Calculated properties

| formula | space group | system | method | result |
|---|---|---|---|---|
| Pb2SnCdTe4 | R-3m | - | SevenNet-0 (machine-learned potential) | frequency of the lowest Γ-point optical mode (negative values denote imaginary frequencies) 32.14 cm⁻¹ |
| W3Se4STe | Cm | external pressure of 2 GPa | GFN1-xTB (tight binding) | calculated Eg^dir 1.333 eV |
| Sr2TeCl2 | P-3m1 | - | r2SCAN+rVV10 | ΔEf -2.55 eV atom⁻¹ |
| AgCu7 | P-6m2 | external pressure of 12 GPa | r²SCAN | (V − V0)/V0 -7.594 % |
| C6H6BIO2 | P-1 | - | rVV10 | ΔEf -0.50 eV atom⁻¹ |
| Mg3La3IrPd2 | P-62m | - | PET-OMat-S (machine-learned potential) | G_VRH 21.14 GPa; polycrystalline Young's modulus (Hill) 57.01 GPa; elastic tensor component C11 83.56 GPa; elastic tensor component C12 46.75 GPa; elastic tensor component C13 54.71 GPa; elastic tensor component C33 86.07 GPa |
| CuCd2GaS4 | Pmn21 | - | M11 | calculated Eg^dir 6.881 eV; median of the optical transition energies 12.32 eV |
| BaGa2B2O7 | R32 | - | TM | ΔEf -2.32 eV atom⁻¹ |